Calculated properties

Task: estimate the DFT-PBEsol result for tetragonal Mg₂ZrLi (P4/mmm).
Answer: theoretical VBM–CBM gap 0.00 eV